DFT results

When Ba2CrTaO6 (space group Fm-3m) is calculated with r2SCAN, the saturation magnetization is 0.00 T.